{"compound": "Si(100)-(2×1), with one H on each dimer atom", "system": "etch step (*Si)SiF3 + HF(g) + HF(g) → *SiH + HF(g) + SiF4(g) (HF breaking the last Si-Si back bond, with a second HF as the proton's relay; once the site has reacted with 2 HF), 1.18 nm² cell", "method": "RPBE//r²SCAN+rVV10", "remark": "r2SCAN+rVV10 missed its lab check on barriers", "forward activation barrier starting from the adsorbed reactant [eV]": 1.83, "transition-state energy relative to the separated reactants [eV]": 1.69, "reverse activation barrier relative to an intermediate [eV]": 3.31}
{"compound": "Mo-site Mn paired with a neighbouring Se vacancy in free-standing ML 2H-MoSe2", "method": "dielectric-dependent range-separated hybrid r²SCAN", "remark": "the defect holds the carrier little better than the perfect sheet does; such values missed their lab check", "(-/2-) double acceptor level above the valence band [eV]": 2.51, "(-/2-) double acceptor level below the conduction band [eV]": -0.07, "(-1/-2) charge transition level relative to the vacuum level [eV]": -3.48}
{"compound": "chlorine interstitial in the subsurface region of NiSi2(111) (Si-terminated)", "system": "2.0 Cl/nm², most stable site at depth ≤ 2.58 Å", "method": "BEEF-vdW on rescaled rev-vdW-DF2 geometries", "remark": "the same calculation in rev-vdW-DF2 missed its lab check on pure metals; a host atom moved far off its site; metastable, as a structure with a displaced host atom lies over 1 eV lower", "absorption energy E_abs of Cl referenced to HCl(g) − 1/2 H2(g) (negative when exothermic) [eV]": 4.69, "E_rel with respect to Cl_ads [eV]": 5.93}
{"compound": "reaction Ga(SiCl3)Cl2⁺(g) → Ga(SiCl3)Cl(g) + Cl⁺(g)", "method": "ωB97M-V//ωB97X-D3(BJ)", "remark": "not checked against measurements", "D(0 K) [eV]": 7.39}
{"compound": "Al(C2H5)3 + SiH2Cl2 → Al(C2H5)2Cl + SiH2ClCH2CH3 (gas-phase ligand exchange)", "method": "ωB97M-V//ωB97X-D3(BJ)", "remark": "not checked against measurements", "298 K reaction enthalpy [kJ mol⁻¹]": -95.7, "free enthalpy of reaction ΔrG at 100 °C and 1 bar [kJ mol⁻¹]": -99.3, "free enthalpy of reaction ΔrG at 200 °C and 1 bar [kJ mol⁻¹]": -100.6, "free enthalpy of reaction ΔrG at 300 °C and 1 bar [kJ mol⁻¹]": -101.8, "free enthalpy of reaction ΔrG at 400 °C and 1 bar [kJ mol⁻¹]": -103.1}
{"compound": "L12 Al3Sc", "system": "gold on the aluminum site (Au_Al)", "method": "RPBE", "remark": "not checked against measurements", "relaxation volume [Å^3]": 1.2, "biaxial strain coefficient of the defect formation energy ((001) plane, tensile positive), lowest value over all orientations [meV/%]": -30, "(dE_f/dε_∥)_max over orientations, (001) biaxial strain, tension positive [meV/%]": 0, "rate of change of the formation energy with uniaxial-stress tensile strain along [100], lowest value over orientations [meV/%]": -12, "dE_f/dε for uniaxial stress ∥ [100] (ε > 0 in tension, max. over orientations) [meV/%]": 13}
{"compound": "monoclinic P21/c ZrO2 doped with 6.25% Ge on the cation sites", "system": "εxx = εyy = +2% referred to the polar phase's (001) plane, this phase's own lowest-energy orientation, one SQS realization, Zr30Ge2O64", "method": "PBEsol", "remark": "not checked against measurements", "εr^S (static, mean)": 20.7, "strain-clamped static permittivity along the film normal, with both the long axis and the twofold axis in the plane of the film": 23.2, "tr(ε∞)/3": 5.26, "lowest principal static dielectric constant at constant strain": 17.8, "intermediate principal value of the clamped static dielectric tensor": 21.1, "ε_max^S (static, largest principal value)": 23.2}
{"compound": "amorphous HfO2 with 6.7×10¹⁴ OH/cm²", "system": "reaction O-H* + HfCl4 → O-HfCl3* + HCl at a full inhibitor layer of butanethiol (bound by BuSH + OH* → C4H9S* + H2O; 3.3 per nm²), at a gas pressure of 10 Pa, in a 1.19 nm² simulation cell", "method": "transition-state theory on r²SCAN+rVV10", "remark": "not checked against measurements; from a constrained structure, not a true saddle; one patch of a glass that a learned potential made; with estimated vibrations", "lg(r_net / s⁻¹) per site, competing pathways excluded, T = 150 °C": 4.0, "lg(r_net / s⁻¹) per site, competing pathways excluded, T = 250 °C": 4.1, "lg(r_net / s⁻¹) per site, competing pathways excluded, T = 350 °C": 4.0}